With transition-state theory on optB88-vdW//r²SCAN+rVV10 (no better than guessing on published processes), we obtain for the initial uptake of (1,3-cyclohexadiene)(methylcyclopentadienyl)iridium with no inhibitor on adsorbate-free Cu(111) against model SiOCH (methylated a-SiO2, 2.8 Si-bound CH3 and 1.4 OH per square nanometre) (precursor supplied at 10 Pa) (remark: r2SCAN+rVV10 missed its lab check on sticking probabilities; first steps on ideal surfaces, not a film's selectivity; one patch of a glass that a learned potential made; the slab may have a lower form; this approach missed its lab check on selectivity) a log10 of the uptake rate on Cu(111) over that on SiOCH (150 °C) of 5.9 and a log10 of the uptake rate on Cu(111) over that on SiOCH (250 °C) of 3.9.